Calculated properties

Task: estimate the PET-OMat-S (machine-learned potential) result for orthorhombic VPd₄Au₃ (Fmmm, no. 69).
Answer: B0 154 GPa